First-principles data

ωB97M-V//ωB97X-D3(BJ) gives the gas-phase F-loss channel [TiF₄]⁺ → [TiF₃]⁺ + F (remark: not checked against measurements) a ΔE_diss(0 K) of 0.66 eV.
r2SCAN+rVV10//rev-vdW-DF2 predicts that the reaction Zr(MeCp)* → Zr(cyclo[C(CH2)CHCHCHCH])* + H* on Si-terminated ZrSi2(021) (axes c < a < b) (remark: this method puts whole depositions too far uphill) has a reaction energy for separately adsorbed reactants and products of -0.20 eV.
r2SCAN+rVV10//rev-vdW-DF2 gives CuO on the (111) surface of copper (remark: the same calculation in rev-vdW-DF2 missed its lab check on binding energies) a ΔG of adsorption at 200 °C and a pressure of 10 Pa, harmonic adsorbate model of -3.29 eV, a ΔG of adsorption at 300 °C and a pressure of 10 Pa, harmonic adsorbate model of -3.04 eV and a ΔG of adsorption at 400 °C and a pressure of 10 Pa, harmonic adsorbate model of -2.79 eV.
r2SCAN+rVV10//rev-vdW-DF2 predicts that scission of surface-bound Al(CH₂CHCH₂)(CH₃) into surface-bound Al(CH₂CHCH₂) and CH₃ on the Al/Co termination of CoAl(110) (remark: the same calculation in rev-vdW-DF2 missed its lab check; the slab's lower magnetic state isn't used) has an activation energy (Ea) relative to the adsorbed reactant state of 0.77 eV.